At the PBEsol level, monoclinic AgNb<sub>3</sub>O<sub>8</sub> [#8] shows an ε<sub>s</sub> of 34.